When Sc6Rh5Ge (Immm) is calculated with r2SCAN meta-GGA, the plasma frequency is 3.64 eV, the rms Fermi velocity is 4.86 ×10⁵ m/s, the resistivity times mean free path is 19.4 ×10⁻¹⁶ Ω m², the lowest plasma frequency is 3.43 eV, the highest plasma frequency is 3.80 eV and the resistivity times mean free path along best axis is 18.6 ×10⁻¹⁶ Ω m².
We ran r2SCAN meta-GGA on hexagonal In1 N2 Sc4 Sn1 (#187) and found that its plasma frequency is 3.92 eV, its rms Fermi velocity is 4.74 ×10⁵ m/s, its resistivity times mean free path is 16.0 ×10⁻¹⁶ Ω m², its lowest plasma frequency is 1.50 eV, its highest plasma frequency is 4.68 eV and its resistivity times mean free path along best axis is 11.5 ×10⁻¹⁶ Ω m².
When cubic Mg6 N1 Sn2 (#225) is calculated with r2SCAN meta-GGA, the plasma frequency is 3.49 eV, the rms Fermi velocity is 5.19 ×10⁵ m/s and the resistivity times mean free path is 23.0 ×10⁻¹⁶ Ω m².
We ran r2SCAN meta-GGA on Pd4B (C2/c) and found that its plasma frequency is 5.22 eV, its rms Fermi velocity is 7.03 ×10⁵ m/s, its resistivity times mean free path is 13.1 ×10⁻¹⁶ Ω m², its lowest plasma frequency is 4.89 eV, its highest plasma frequency is 5.68 eV and its resistivity times mean free path along best axis is 11.3 ×10⁻¹⁶ Ω m².
We ran r2SCAN meta-GGA on orthorhombic Ge1 Sc2 (#62) and found that its plasma frequency is 1.68 eV, its rms Fermi velocity is 2.36 ×10⁵ m/s, its resistivity times mean free path is 44.3 ×10⁻¹⁶ Ω m², its lowest plasma frequency is 1.14 eV, its highest plasma frequency is 2.01 eV and its resistivity times mean free path along best axis is 31.3 ×10⁻¹⁶ Ω m².
When cubic Cr1 Hf2 Ir1 (#225) is calculated with r2SCAN meta-GGA, the plasma frequency is 3.99 eV, the rms Fermi velocity is 3.53 ×10⁵ m/s, the resistivity times mean free path is 12.2 ×10⁻¹⁶ Ω m² and the spin polarisation of current is -55 %.
When tetragonal Cu1 Rh14 Zn1 (#123) is calculated with r2SCAN meta-GGA, the plasma frequency is 4.89 eV, the rms Fermi velocity is 2.94 ×10⁵ m/s, the resistivity times mean free path is 7.10 ×10⁻¹⁶ Ω m², the lowest plasma frequency is 3.88 eV, the highest plasma frequency is 5.32 eV and the resistivity times mean free path along best axis is 6.16 ×10⁻¹⁶ Ω m².
When tetragonal Ni9 Pd1 Ti2 (#123) is calculated with r2SCAN meta-GGA, the plasma frequency is 3.34 eV, the rms Fermi velocity is 2.38 ×10⁵ m/s, the resistivity times mean free path is 13.6 ×10⁻¹⁶ Ω m², the lowest plasma frequency is 1.94 eV, the highest plasma frequency is 3.86 eV and the resistivity times mean free path along best axis is 10.4 ×10⁻¹⁶ Ω m².
We ran r2SCAN meta-GGA on orthorhombic Al7 Ni5 Sc1 (#44) and found that its plasma frequency is 2.82 eV, its rms Fermi velocity is 3.42 ×10⁵ m/s, its resistivity times mean free path is 23.9 ×10⁻¹⁶ Ω m², its lowest plasma frequency is 2.23 eV, its highest plasma frequency is 3.71 eV and its resistivity times mean free path along best axis is 15.2 ×10⁻¹⁶ Ω m².
We ran r2SCAN meta-GGA on monoclinic Au6 Ga2 Y1 (#12) and found that its plasma frequency is 5.40 eV, its rms Fermi velocity is 7.87 ×10⁵ m/s, its resistivity times mean free path is 14.2 ×10⁻¹⁶ Ω m², its lowest plasma frequency is 4.96 eV, its highest plasma frequency is 5.90 eV and its resistivity times mean free path along best axis is 12.1 ×10⁻¹⁶ Ω m².
When Ti4AlSn (C2/m) is calculated with r2SCAN meta-GGA, the plasma frequency is 3.43 eV, the rms Fermi velocity is 3.77 ×10⁵ m/s, the resistivity times mean free path is 17.1 ×10⁻¹⁶ Ω m², the lowest plasma frequency is 1.85 eV, the highest plasma frequency is 4.99 eV and the resistivity times mean free path along best axis is 9.00 ×10⁻¹⁶ Ω m².
We ran r2SCAN meta-GGA on tetragonal Ag1 Ca4 Mg3 (#123) and found that its plasma frequency is 5.13 eV, its rms Fermi velocity is 6.13 ×10⁵ m/s, its resistivity times mean free path is 12.6 ×10⁻¹⁶ Ω m², its lowest plasma frequency is 4.89 eV, its highest plasma frequency is 5.25 eV and its resistivity times mean free path along best axis is 12.1 ×10⁻¹⁶ Ω m².
When monoclinic Ir1 S2 (#12) is calculated with r2SCAN meta-GGA, the plasma frequency is 2.04 eV, the rms Fermi velocity is 2.73 ×10⁵ m/s, the resistivity times mean free path is 33.4 ×10⁻¹⁶ Ω m², the lowest plasma frequency is 1.52 eV, the highest plasma frequency is 2.36 eV and the resistivity times mean free path along best axis is 25.2 ×10⁻¹⁶ Ω m².
We ran r2SCAN meta-GGA on monoclinic Ca3 Ga4 Zn7 (#12) and found that its plasma frequency is 4.60 eV, its rms Fermi velocity is 7.00 ×10⁵ m/s, its resistivity times mean free path is 17.1 ×10⁻¹⁶ Ω m², its lowest plasma frequency is 4.18 eV, its highest plasma frequency is 5.21 eV and its resistivity times mean free path along best axis is 13.2 ×10⁻¹⁶ Ω m².
When rhombohedral Ag4 Ge2 Te5 (#166) is calculated with r²SCAN+rVV10, the plasma frequency is 2.55 eV, the rms Fermi velocity is 3.90 ×10⁵ m/s, the resistivity times mean free path is 32.3 ×10⁻¹⁶ Ω m², the lowest plasma frequency is 1.38 eV, the highest plasma frequency is 2.96 eV and the resistivity times mean free path along best axis is 24.5 ×10⁻¹⁶ Ω m².
We ran r2SCAN meta-GGA on orthorhombic Ag1 Mg3 Pt1 (#63) and found that its plasma frequency is 6.58 eV, its rms Fermi velocity is 9.69 ×10⁵ m/s, its resistivity times mean free path is 11.5 ×10⁻¹⁶ Ω m², its lowest plasma frequency is 5.76 eV, its highest plasma frequency is 7.00 eV and its resistivity times mean free path along best axis is 10.2 ×10⁻¹⁶ Ω m².